| Compound | Case | Functional | Remark | net GPC (W, 200 °C) [atoms/nm²] |
|---|---|---|---|---|
| thermal ALD cycle WF6 / purge / Zn(C2H5)2 / purge for W on W(110) | doses: 10 Pa for 2 s then 100 Pa for 10 s, with 5 s purges | a mean-field microkinetic model on r²SCAN+rVV10//rev-vdW-DF2 (worse than guessing on published processes) | this model missed its lab check; no growth of W, with solid C favoured; that may be false, as this functional puts deposition too far uphill; the outcome rests on a by-product's vapour pressure, which is very unsure | 0.00 |